phonons alone in PBEsol, at 300 K predicts that LuAu2 in I4/mmm has an electron MFP at room temperature of 20.2 nm. DFT (r2SCAN) gives NaSiB3 in R-3m a cell volume per atom of 12 Å³ per atom. phonons alone in PBEsol, at 300 K predicts that LiPt2Cu in R-3m has an electron MFP at room temperature of 21.6 nm. r²SCAN+rVV10 predicts that PbCdSe2 in R-3m has a ΔEf of -0.7 eV atom⁻¹. optB86b-vdW predicts that Li3Cu6Cl5 in P4/mmm has a ρ of 4.26 g cm⁻³, an energy relative to the most stable decomposition products of 68 meV/atom and a total density of states (TDOS) at EF of 0.22 per eV per atom. an optimally tuned hybrid with spin-orbit coupling predicts that Tl2MgSiSe4 in Cm has a theoretical energy gap of 2.2 eV. hybrid DFT (HSE06) gives KAs4O6Br in P6/mmm a theoretical energy gap of 4.3 eV. r²SCAN+rVV10 predicts that RbBr2Cl in R3m has a theoretical energy gap of 2.3 eV.